DFT results

formula & space group & case & functional & result \\
\hline
IrKCs$_2$F$_6$ & Fm$\bar{3}$m, cubic & cadmium replacing iridium, 1 of 4 replaced & r²SCAN+rVV10 & net spin moment of the cell 1 μB \\
Sr2FeO3Cl & P4/nmm & N substituting for O (next to 1 Fe), 8.33% N & HSE06 & net spin moment of the cell 19 μB; largest spin moment on one atom 4.160 μB \\